Relaxed structures from a DFT study of these cases:
- a Ge dangling bond (backed by three Ge) with B in place of the Ge near the interface of HfO2 on Ge(001)
- a Ge dangling bond (backed by three Ge) near the interface of HfO2 on Ge(001)

They can include metastable forms and reference structures, such as a clean host or a free molecule. Learned potentials proposed many of the starting structures, and made any amorphous part.

A periodic cell (BGe87H3Hf37O86), relaxed in HSE06:
214
Lattice="11.3521 0 0 0 11.3521 0 -0.0988 -0.4446 27.7928" pbc="T T T"
Ge 11.053 8.832 0.409
Ge 0.395 2.505 0.476
Ge 8.11 5.508 0.528
Ge 5.871 7.979 0.494
Ge 8.747 0.017 0.643
Ge 2.726 0.124 0.576
Ge 3.441 4.908 0.695
B 4.955 3.393 1.208
Ge 9.798 7.044 1.67
Ge 7.072 9.838 1.705
Ge 4.29 1.555 1.851
Ge 1.484 4.152 1.938
Ge 4.195 6.91 1.922
Ge 1.319 9.952 1.92
Ge 10.08 1.451 2.032
Ge 6.773 4.042 1.961
Ge 11.282 5.641 3.14
Ge 5.656 -0.048 3.157
Ge 2.768 8.442 3.227
Ge 8.473 8.452 3.232
Ge 8.439 2.784 3.297
Ge 2.783 2.74 3.447
Ge 0.002 -0.056 3.469
Ge 5.608 5.63 3.461
Ge 1.353 7.006 4.644
Ge 4.231 9.884 4.631
Ge 7.078 1.283 4.682
Ge 9.884 4.248 4.666
Ge 9.872 9.83 4.738
Ge 4.202 4.175 4.825
Ge 7.095 7.069 4.752
Ge 1.418 1.328 4.879
Ge 8.467 -0.091 6.142
Ge 5.673 2.72 6.129
Ge 11.295 2.813 6.146
Ge 2.756 5.62 6.136
Ge 11.315 8.405 6.112
Ge 5.63 8.478 6.117
Ge 8.504 5.643 6.155
Ge 2.863 11.238 6.192
Ge 7.074 4.175 7.534
Ge 4.189 7.043 7.531
Ge 1.384 9.81 7.546
Ge 4.276 1.333 7.595
Ge 9.878 1.352 7.551
Ge 1.377 4.213 7.58
Ge 9.923 7.031 7.598
Ge 7.063 9.866 7.572
Ge 11.313 -0.099 8.935
Ge 5.614 5.594 8.921
Ge 5.675 -0.088 9.018
Ge 2.825 2.777 8.966
Ge 8.492 2.792 8.984
Ge -0.023 5.609 9.017
Ge 2.775 8.411 8.996
Ge 8.507 8.479 8.995
Ge 1.386 1.321 10.32
Ge 7.048 7.019 10.308
Ge 7.1 1.357 10.407
Ge 4.214 4.214 10.421
Ge 9.947 4.169 10.425
Ge 4.21 9.833 10.374
Ge 1.352 7.031 10.473
Ge 9.936 9.885 10.468
Ge 2.782 -0.081 11.742
Ge 8.512 5.679 11.723
Ge 5.614 8.378 11.748
Ge 0.016 2.678 11.81
Ge 5.657 2.761 11.798
Ge 8.566 0.027 11.872
Ge 2.729 5.57 11.875
Ge -0.016 8.467 11.959
Ge 7.258 4.1 13.091
Ge 7.038 9.905 13.056
Ge 4.141 1.369 13.156
Ge 4.187 6.974 13.234
Ge 1.309 4.134 13.302
Ge 9.874 7.004 13.333
Ge 1.464 9.927 13.332
Ge 10.03 1.343 13.416
Ge 5.895 5.638 14.301
Ge 5.488 -0.182 14.418
Ge 10.783 5.089 14.52
Ge 8.175 8.362 14.537
Ge 9.075 3.295 14.568
Ge 3.171 8.731 14.623
Ge 2.602 2.535 14.684
O 6.767 7.21 14.695
Ge 0.252 0.075 14.909
O 4.363 10.002 15.21
H 6.307 0.476 15.543
O 1.463 1.332 15.513
H 11.231 5.343 15.948
O 5.86 5.188 16.007
O 3.509 2.83 16.124
O 2.587 8.436 16.22
O 7.987 8.805 16.242
O 8.62 3.027 16.251
O 10.889 10.761 16.334
O 3.001 5.611 16.37
O 8.461 5.929 16.686
Hf 6.576 7.103 16.854
O 0.024 7.881 17.015
O 4.959 8.066 17.169
O 4.314 0.53 17.338
Hf 1.825 6.882 17.428
O 8.085 0.489 17.517
O 5.758 3.012 17.513
Hf 7.466 4.17 17.479
O 2.074 10.635 17.522
Hf 3.961 4.373 17.561
Hf 4.015 9.799 17.551
Hf 2.407 1.29 17.721
O 0.252 5.618 17.921
Hf 6.198 1.085 17.965
Hf 0.247 9.684 18.043
O 2.186 3.31 18.12
Hf 9.826 6.688 18.183
Hf 8.166 9.805 18.162
O 6.096 10.276 18.185
O 5.831 5.611 18.359
O 7.574 7.706 18.528
O 0.479 1.195 18.583
Hf 9.72 1.532 18.56
O 9.842 8.599 18.776
O 2.785 5.652 18.905
O 1.865 8.307 18.89
O 9.848 10.876 18.898
O 8.024 2.714 18.975
O 10.443 3.464 18.983
O 8.31 5.252 18.978
Hf 0.893 4.255 19.303
O 3.947 9.864 19.566
O 2.869 1.108 19.754
O 5.737 0.956 19.86
O 4.238 3.751 19.867
Hf 6.769 6.431 19.935
O 0.635 10.207 20.042
O 7.725 10.172 20.133
O 10.235 6.128 20.187
Hf 9.059 4.038 20.482
O 5.958 8.152 20.529
O 10.056 1.381 20.629
Hf 5.725 10.229 20.575
Hf 0.99 0.838 20.663
Hf 2.418 9.089 20.744
O 1.244 2.861 20.835
Hf 4.42 2.077 20.892
Hf 3.404 5.424 20.857
O 1.249 5.431 21.03
Hf 9.528 10.418 21.005
O 7.827 5.432 21.347
O 3.345 7.347 21.343
O 5.361 5.779 21.486
O 10.464 3.947 21.928
Hf 11.007 6.718 21.948
O 9.537 8.593 21.916
O 4.179 9.542 22.031
O 2.019 10.827 22.001
O 8.075 3.032 22.075
O 0.896 8.311 22.127
O 5.43 0.306 22.229
O 10.919 -0.131 22.353
O 8.366 0.158 22.376
Hf 5.165 7.759 22.412
O 3.229 1.733 22.482
O 5.359 3.118 22.478
O 3.055 4.362 22.527
Hf 1.029 3.886 22.636
O 6.757 9.22 22.739
Hf 9.677 1.861 22.753
Hf 6.758 4.499 22.79
Hf 3.651 -0.145 23.302
O 0.359 2.056 23.4
O 9.574 6.447 23.377
O 6.787 6.711 23.382
Hf 0.609 9.87 23.44
O 0.692 5.717 23.564
Hf 8.4 8.206 23.649
Hf 6.798 -0.196 23.75
Hf 3.885 3.18 23.958
O 4.615 7.491 24.342
O 2.444 9.819 24.302
O 9.572 3.41 24.439
O 10.346 9.065 24.441
O 9.315 0.985 24.619
O 5.008 10.424 24.626
O 1.902 3.668 24.66
O 7.428 4.561 24.741
O 4.963 4.726 24.672
O 6.739 1.623 24.771
O 3.118 1.374 24.911
O 7.993 9.891 24.888
O 0.313 -0.15 25.126
Hf 9.408 5.384 25.075
Hf 1.148 1.712 25.239
Hf 6.113 6.313 25.288
Hf 1.512 5.666 25.491
O 8.154 7.001 25.472
Hf 8.284 2.438 25.639
Hf 3.686 8.858 25.581
Hf 9.732 10.635 25.584
O 2.25 7.455 25.787
O 11.055 5.681 26.187
O 11.181 2.467 26.64
O 5.27 7.845 26.647
O 2.757 4.781 26.893
H 0.256 8 26.886
O 8.511 0.584 26.981
O 8.615 4.096 26.986
O 3.403 9.99 27.24
O 1.553 0.907 27.578
O 6.683 6.074 27.6
O 9.852 9.77 27.581

A periodic cell (BGe87H3Hf37O86, charge -1, net moment 1 μB), relaxed in HSE06:
214
Lattice="11.3521 0 0 0 11.3521 0 -0.0988 -0.4446 27.7928" pbc="T T T"
Ge 11.069 8.843 0.443
Ge 0.405 2.519 0.485
Ge 8.112 5.489 0.539
Ge 5.868 7.965 0.507
Ge 2.763 0.157 0.582
Ge 8.753 0.017 0.661
Ge 3.509 4.846 0.671
B 5.018 3.372 1.01
Ge 9.798 7.048 1.669
Ge 7.068 9.839 1.708
Ge 4.314 1.611 1.817
Ge 6.735 4.041 1.936
Ge 1.521 4.161 1.935
Ge 4.191 6.879 1.921
Ge 1.341 9.985 1.924
Ge 10.085 1.462 2.039
Ge 5.643 -0.022 3.134
Ge 11.297 5.643 3.128
Ge 2.779 8.446 3.215
Ge 8.476 8.458 3.235
Ge 8.426 2.809 3.276
Ge 2.786 2.694 3.429
Ge 5.656 5.639 3.449
Ge 0.006 -0.044 3.478
Ge 1.359 7.014 4.635
Ge 4.227 9.906 4.62
Ge 7.077 1.297 4.667
Ge 9.876 4.264 4.654
Ge 9.872 9.839 4.736
Ge 4.209 4.173 4.772
Ge 7.081 7.099 4.763
Ge 1.398 1.359 4.892
Ge 8.465 -0.076 6.133
Ge 5.669 2.735 6.112
Ge 2.771 5.616 6.107
Ge 8.5 5.664 6.147
Ge 11.319 8.412 6.105
Ge 5.626 8.513 6.122
Ge 2.851 -0.096 6.184
Ge 11.272 2.832 6.152
Ge 7.072 4.186 7.523
Ge 4.186 7.051 7.515
Ge 1.385 9.821 7.541
Ge 4.276 1.346 7.585
Ge 9.866 1.368 7.553
Ge 1.379 4.23 7.567
Ge 9.925 7.041 7.594
Ge 7.059 9.891 7.574
Ge 11.311 -0.086 8.928
Ge 5.613 5.607 8.91
Ge 5.672 -0.067 9.02
Ge 2.822 2.788 8.954
Ge 8.482 2.806 8.986
Ge -0.018 5.622 9.013
Ge 2.774 8.417 8.989
Ge 8.508 8.494 8.986
Ge 1.386 1.333 10.314
Ge 7.048 7.032 10.297
Ge 7.093 1.374 10.413
Ge 4.211 4.226 10.411
Ge 9.949 4.18 10.419
Ge 4.208 9.841 10.368
Ge 1.352 7.044 10.473
Ge 9.936 9.898 10.464
Ge 2.779 -0.072 11.739
Ge 8.512 5.694 11.714
Ge 5.617 8.389 11.742
Ge 0.017 2.686 11.808
Ge 5.648 2.776 11.798
Ge 8.566 0.039 11.869
Ge 2.73 5.58 11.873
Ge -0.016 8.482 11.959
Ge 7.255 4.117 13.081
Ge 7.039 9.916 13.053
Ge 4.137 1.378 13.157
Ge 4.192 6.983 13.229
Ge 1.311 4.142 13.302
Ge 9.873 7.016 13.328
Ge 1.463 9.94 13.337
Ge 10.03 1.351 13.418
Ge 5.898 5.649 14.304
Ge 5.493 -0.17 14.417
Ge 10.78 5.098 14.513
Ge 8.175 8.373 14.538
Ge 9.068 3.307 14.556
Ge 3.179 8.743 14.617
Ge 2.6 2.54 14.69
O 6.769 7.221 14.702
Ge 0.25 0.083 14.922
O 4.378 10.005 15.214
H 6.312 0.491 15.542
O 1.459 1.343 15.525
H 11.228 5.35 15.941
O 5.871 5.195 16.01
O 3.519 2.829 16.124
O 8.6 3.041 16.233
O 2.608 8.432 16.215
O 7.989 8.813 16.245
O 3.019 5.603 16.367
O 10.893 10.763 16.351
O 8.473 5.936 16.691
Hf 6.587 7.109 16.86
O 0.058 7.874 17.004
O 4.963 8.055 17.187
O 4.324 0.539 17.35
Hf 1.85 6.879 17.424
O 8.112 0.491 17.537
O 5.766 3.01 17.516
Hf 7.471 4.172 17.486
O 2.089 10.635 17.506
Hf 3.975 4.367 17.563
Hf 4.033 9.799 17.55
Hf 2.419 1.286 17.735
O 0.272 5.613 17.919
Hf 6.214 1.083 17.975
Hf 0.27 9.676 18.044
O 2.2 3.306 18.123
Hf 9.847 6.678 18.176
Hf 8.182 9.807 18.169
O 6.109 10.282 18.153
O 5.848 5.606 18.364
O 7.577 7.714 18.536
O 0.483 1.194 18.594
Hf 9.733 1.526 18.593
O 9.854 8.596 18.728
O 2.805 5.646 18.905
O 1.895 8.301 18.882
O 8.03 2.72 18.977
O 10.452 3.469 18.987
O 8.324 5.257 18.982
O 9.855 10.871 18.96
Hf 0.905 4.25 19.305
O 3.962 9.868 19.568
O 2.877 1.108 19.765
O 5.744 0.949 19.869
O 4.252 3.744 19.876
Hf 6.78 6.439 19.94
O 0.706 10.211 20.017
O 7.709 10.17 20.134
O 10.252 6.135 20.186
Hf 9.073 4.049 20.49
O 5.958 8.153 20.535
Hf 5.721 10.229 20.6
Hf 0.993 0.829 20.679
O 10.05 1.413 20.655
Hf 2.432 9.091 20.745
O 1.241 2.856 20.839
Hf 4.43 2.073 20.909
Hf 3.415 5.42 20.86
O 1.265 5.425 21.027
Hf 9.483 10.443 21.054
O 3.352 7.341 21.349
O 7.842 5.448 21.352
O 5.372 5.776 21.489
O 10.475 3.981 21.943
O 9.521 8.61 21.924
Hf 11.022 6.696 21.961
O 4.18 9.542 22.037
O 2.025 10.826 22.011
O 8.08 3.051 22.072
O 0.891 8.308 22.117
O 5.424 0.312 22.242
O 10.932 -0.135 22.344
O 8.353 0.185 22.394
Hf 5.166 7.758 22.422
O 3.223 1.737 22.487
O 5.368 3.115 22.495
O 3.068 4.357 22.529
Hf 1.046 3.879 22.643
O 6.754 9.233 22.739
Hf 9.671 1.889 22.784
Hf 6.76 4.513 22.793
Hf 3.645 -0.139 23.319
O 0.352 2.064 23.417
O 9.586 6.45 23.391
O 6.789 6.723 23.383
Hf 0.612 9.862 23.442
O 0.717 5.712 23.558
Hf 8.4 8.201 23.658
Hf 6.785 -0.201 23.78
Hf 3.892 3.181 23.976
O 4.617 7.492 24.345
O 2.447 9.81 24.297
O 9.541 3.401 24.442
O 10.35 9.062 24.443
O 9.332 0.977 24.633
O 5.009 10.429 24.636
O 1.912 3.658 24.666
O 7.409 4.588 24.733
O 4.946 4.738 24.679
O 6.754 1.618 24.786
O 3.122 1.363 24.912
O 7.999 9.892 24.893
O 0.321 -0.157 25.123
Hf 9.39 5.378 25.097
Hf 1.15 1.704 25.263
Hf 6.112 6.316 25.302
Hf 1.517 5.659 25.508
O 8.154 7.012 25.473
Hf 3.675 8.847 25.598
Hf 9.744 10.625 25.599
Hf 8.295 2.407 25.681
O 2.241 7.456 25.779
O 11.05 5.675 26.179
O 11.167 2.459 26.642
O 5.263 7.843 26.656
O 2.728 4.806 26.915
H 0.263 8.003 26.916
O 8.521 0.581 26.988
O 8.627 4.117 26.959
O 3.367 9.984 27.226
O 1.558 0.921 27.567
O 6.698 6.081 27.593
O 9.861 9.775 27.59

A periodic cell (BGe87H3Hf37O86, charge -2), relaxed in HSE06:
214
Lattice="11.3521 0 0 0 11.3521 0 -0.0988 -0.4446 27.7928" pbc="T T T"
Ge 0.346 2.495 0.484
Ge 5.822 7.933 0.534
Ge 11.078 8.798 0.508
Ge 2.724 0.169 0.584
Ge 3.536 4.761 0.6
Ge 8.05 5.443 0.577
Ge 8.757 11.3 0.723
B 5.047 3.318 0.873
Ge 4.336 1.621 1.736
Ge 9.759 7.02 1.689
Ge 7.046 9.795 1.727
Ge 6.645 3.968 1.925
Ge 1.509 4.16 1.881
Ge 4.128 6.829 1.896
Ge 1.333 9.991 1.959
Ge 10.063 1.44 2.073
Ge 5.615 -0.026 3.105
Ge 11.283 5.615 3.116
Ge 2.767 8.425 3.217
Ge 8.384 2.797 3.27
Ge 8.463 8.44 3.254
Ge 2.77 2.656 3.369
Ge 5.649 5.641 3.422
Ge -0.006 -0.052 3.514
Ge 9.843 4.26 4.647
Ge 1.336 6.997 4.627
Ge 4.206 9.911 4.611
Ge 7.044 1.282 4.659
Ge 4.184 4.156 4.71
Ge 9.85 9.83 4.746
Ge 7.043 7.109 4.777
Ge 1.38 1.386 4.899
Ge 8.442 -0.08 6.127
Ge 5.638 2.739 6.088
Ge 2.762 5.594 6.079
Ge 8.474 5.669 6.143
Ge 11.304 8.403 6.102
Ge 5.61 8.536 6.129
Ge 2.832 -0.082 6.177
Ge 11.237 2.838 6.155
Ge 9.837 1.374 7.542
Ge 7.049 4.182 7.509
Ge 4.171 7.042 7.487
Ge 1.373 9.824 7.524
Ge 4.266 1.353 7.582
Ge 1.359 4.238 7.561
Ge 9.908 7.04 7.592
Ge 7.044 9.903 7.584
Ge 11.295 -0.08 8.903
Ge 2.81 2.799 8.944
Ge 5.604 5.615 8.896
Ge 5.674 -0.043 9.03
Ge 8.462 2.813 8.981
Ge -0.028 5.634 9.02
Ge 2.765 8.41 8.961
Ge 8.5 8.502 8.986
Ge 1.369 1.338 10.289
Ge 7.044 7.034 10.292
Ge 4.209 9.828 10.333
Ge 7.098 1.395 10.433
Ge 4.206 4.238 10.4
Ge 9.928 4.184 10.414
Ge 1.352 7.062 10.473
Ge 9.938 9.911 10.46
Ge 2.774 -0.086 11.678
Ge 8.495 5.694 11.72
Ge 5.62 8.402 11.733
Ge 0.01 2.699 11.79
Ge 5.643 2.795 11.796
Ge 8.589 0.058 11.881
Ge 2.733 5.6 11.865
Ge -0.009 8.505 11.963
Ge 7.043 9.939 13.045
Ge 4.118 1.358 13.083
Ge 7.229 4.135 13.112
Ge 4.193 7.008 13.227
Ge 1.313 4.149 13.272
Ge 9.873 7.031 13.313
Ge 1.481 9.986 13.329
Ge 10.06 1.378 13.442
Ge 5.879 5.682 14.339
Ge 5.5 -0.125 14.389
Ge 10.792 5.112 14.491
Ge 8.183 8.396 14.524
Ge 2.664 2.578 14.615
Ge 9.07 3.333 14.557
Ge 3.194 8.78 14.605
O 6.79 7.234 14.734
Ge 0.356 0.169 14.946
O 4.42 10.028 15.221
H 6.28 0.608 15.492
O 1.58 1.411 15.568
O 3.854 3.086 15.74
H 11.238 5.359 15.921
O 5.879 5.268 16.062
O 8.629 3.089 16.24
O 3.086 5.625 16.208
O 2.672 8.423 16.208
O 8.038 8.826 16.238
O 11.052 10.765 16.367
O 8.517 5.963 16.727
Hf 6.688 7.149 16.897
O 0.186 7.773 16.927
Hf 4.114 4.364 17.341
O 5.016 8.02 17.283
O 4.365 0.686 17.447
Hf 1.973 6.791 17.374
O 2.238 10.619 17.417
O 5.868 3.04 17.48
Hf 7.568 4.219 17.543
Hf 4.2 9.818 17.512
O 8.255 0.542 17.576
O 6.204 10.382 17.786
Hf 2.454 1.198 17.908
O 2.348 3.235 17.892
O 0.361 5.585 17.95
Hf 0.522 9.556 17.907
Hf 6.291 1.139 18.033
Hf 9.956 6.784 18.14
Hf 8.254 9.894 18.146
O 6.017 5.615 18.412
O 9.966 8.825 18.411
O 7.71 7.759 18.578
O 0.466 1.236 18.658
Hf 9.737 1.549 18.714
O 2.976 5.554 18.765
O 2.017 8.237 18.826
O 8.002 2.716 19.018
O 10.473 3.515 18.958
O 8.491 5.263 19.051
Hf 1.016 4.102 19.166
O 9.746 11.03 19.431
O 4.074 9.852 19.563
O 0.922 10.23 19.84
O 5.759 0.868 19.919
O 2.852 1.047 19.883
O 4.289 3.637 19.908
Hf 6.916 6.474 19.983
O 10.344 6.642 20.09
O 7.554 10.101 20.061
Hf 9.112 3.971 20.543
O 5.975 8.124 20.607
Hf 0.863 0.768 20.734
Hf 2.448 9.066 20.701
O 9.984 1.835 20.813
O 1.196 2.801 20.807
O 1.364 5.328 20.829
Hf 3.466 5.358 20.76
Hf 5.675 10.209 20.784
Hf 4.438 2.016 20.977
O 3.362 7.288 21.286
Hf 9.162 10.338 21.254
O 7.909 5.442 21.401
O 5.407 5.735 21.485
O 10.531 4.47 21.873
Hf 10.934 6.668 21.96
O 0.862 8.311 22.05
O 9.385 8.508 21.988
O 1.947 10.826 22.05
O 4.103 9.498 22.086
O 10.823 -0.208 22.198
O 8.085 3.094 22.159
O 5.344 0.294 22.354
Hf 5.096 7.687 22.424
O 8.196 0.233 22.479
O 3.182 1.728 22.53
Hf 1.054 3.925 22.542
O 3.082 4.335 22.479
O 5.371 3.068 22.566
Hf 6.726 4.532 22.808
O 6.716 9.28 22.757
Hf 9.543 1.848 22.875
O 0.241 2.102 23.326
Hf 3.544 -0.145 23.387
O 6.74 6.741 23.41
Hf 0.575 9.815 23.387
O 0.852 5.777 23.485
O 9.58 6.448 23.509
Hf 8.335 8.134 23.764
Hf 6.674 -0.245 23.945
Hf 3.834 3.182 23.985
O 2.378 9.733 24.296
O 4.565 7.48 24.359
O 10.317 9.039 24.434
O 9.45 3.343 24.484
O 1.834 3.63 24.592
O 9.325 0.897 24.695
O 7.326 4.633 24.736
O 4.86 4.755 24.675
O 4.92 10.42 24.713
O 3.011 1.329 24.927
O 6.765 1.565 24.916
O 0.29 -0.168 25.043
O 7.964 9.856 24.967
Hf 1.038 1.716 25.21
Hf 9.305 5.327 25.165
Hf 6.039 6.29 25.342
Hf 1.5 5.628 25.465
O 8.094 6.996 25.54
Hf 3.596 8.797 25.641
Hf 9.757 10.554 25.646
Hf 8.322 2.299 25.826
O 2.191 7.417 25.847
O 11.036 5.593 26.128
O 11.039 2.374 26.631
O 5.213 7.83 26.679
O 2.714 4.719 26.846
O 8.533 0.509 27.041
O 8.585 4.097 26.965
H 0.269 7.943 26.983
O 3.264 9.962 27.218
O 1.482 0.898 27.552
O 6.642 6.046 27.605
O 9.875 9.729 27.625
